| crystal | method | remark | result |
|---|---|---|---|
| CH2NH2(ads) → CHNH2(ads) + H(ads) on the Ru(10-15) surface | harmonic transition-state theory on RPBE//rev-vdW-DF2 | - | log10 of the rate constant of the forward reaction in s⁻¹ at 200 °C 6.8; log10 of the rate constant of the forward reaction in s⁻¹ at 300 °C 7.9; log10 of the rate constant of the forward reaction in s⁻¹ at 400 °C 8.7; log10 of the backward rate constant in site⁻¹ s⁻¹ at 300 °C and unit coverages 7.5 |
| reaction Ta(N(CH3)2)N* → Ta(N(CH3)2)* + N* on N-terminated ε-TaN(10-11) | harmonic transition-state theory on rev-vdW-DF2 | this method missed its lab check on barriers; the saddle has no imaginary mode on a rigid slab | log10 of the rate constant of the forward reaction in s⁻¹ at 200 °C -2.1; log10 of the rate constant of the forward reaction in s⁻¹ at 300 °C 0.4; log10 of the rate constant of the forward reaction in s⁻¹ at 400 °C 2.2; log10 of the backward rate constant in site⁻¹ s⁻¹ at 300 °C and unit coverages 9.0 |
| decomposition step of surface-bound cyclic CCCH(O)CHCHCH to cyclic CCCCH(O)CHCH plus adsorbed H on Mo(321) | harmonic transition-state theory on optB88-vdW//rev-vdW-DF2 | the same calculation in rev-vdW-DF2 missed its lab check on barriers | log10 of the rate constant of the forward reaction in s⁻¹ at 200 °C 3.4; log10 of the rate constant of the forward reaction in s⁻¹ at 300 °C 5.1; log10 of the rate constant of the forward reaction in s⁻¹ at 400 °C 6.3; log10 of the backward rate constant in site⁻¹ s⁻¹ at 300 °C and unit coverages 4.5 |
| reaction NiCp2* → Ni(Cp)* + (Cp)* on Si-terminated NiSi2(111) | harmonic transition-state theory on rev-vdW-DF2 | this method missed its lab check on barriers; DFT didn't follow the whole path | log10 of the rate constant of the forward reaction in s⁻¹ at 200 °C 6.7; log10 of the rate constant of the forward reaction in s⁻¹ at 300 °C 7.9; log10 of the rate constant of the forward reaction in s⁻¹ at 400 °C 8.7; log10 of the backward rate constant in site⁻¹ s⁻¹ at 300 °C and unit coverages -9.3; log10 of the reactive sticking coefficient at 300 °C -0.7 |
| decomposition of surface-bound C2H2 to 2 surface-bound CH fragments on the Ir(211) facet | harmonic transition-state theory on optB88-vdW//rev-vdW-DF2 | the same calculation in rev-vdW-DF2 missed its lab check on barriers | log10 of the rate constant of the forward reaction in s⁻¹ at 200 °C 1.6; log10 of the rate constant of the forward reaction in s⁻¹ at 300 °C 3.6; log10 of the rate constant of the forward reaction in s⁻¹ at 400 °C 5.1; log10 of the backward rate constant in site⁻¹ s⁻¹ at 300 °C and unit coverages 1.3; log10 of the reactive sticking coefficient at 300 °C 0.0 |
| the reaction Ru(cyclo[CH2CHCHCHCHCH])* → Ru* + cyclo[CH2CHCHCHCHCH]* on Al-terminated RuAl(100) | harmonic transition-state theory on RPBE//rev-vdW-DF2 | DFT didn't follow the whole path | log10 of the rate constant of the forward reaction in s⁻¹ at 200 °C -13.4; log10 of the rate constant of the forward reaction in s⁻¹ at 300 °C -9.1; log10 of the rate constant of the forward reaction in s⁻¹ at 400 °C -6.1; log10 of the backward rate constant in site⁻¹ s⁻¹ at 300 °C and unit coverages -1.6 |
| C2H5(ads) → C2H4(ads) + H(ads) on the W(110) surface | harmonic transition-state theory on rev-vdW-DF2 | this method missed its lab check on barriers | log10 of the rate constant of the forward reaction in s⁻¹ at 200 °C 11.2; log10 of the rate constant of the forward reaction in s⁻¹ at 300 °C 11.5; log10 of the rate constant of the forward reaction in s⁻¹ at 400 °C 11.7; log10 of the backward rate constant in site⁻¹ s⁻¹ at 300 °C and unit coverages 5.0 |
| CHCCCH2CHC* + O* → CHCCCHCHC* + OH* step on the (211) surface of Rh | harmonic transition-state theory on rev-vdW-DF2 | this method missed its lab check on barriers | log10 of the forward rate constant in site⁻¹ s⁻¹ at 200 °C and unit coverages 1.7; log10 of the forward rate constant in site⁻¹ s⁻¹ at 300 °C and unit coverages 3.7; log10 of the forward rate constant in site⁻¹ s⁻¹ at 400 °C and unit coverages 5.1; log10 of the backward rate constant in site⁻¹ s⁻¹ at 300 °C and unit coverages 1.2 |